We ran PW91 on a 2D slab of ordered TiTe1.5S0.5 (cell parameters taken from Mo2Te3S) (remark: doubtful) and found that its WF is 4.89 eV.